* Y₄Ga₃Au [Cm, #8]: GGA-PBEsol (remark: doubtful: the cell and its end members may not have kept one structure) energy of mixing from YGa and YAu in the Cmcm structure 34.25 meV/atom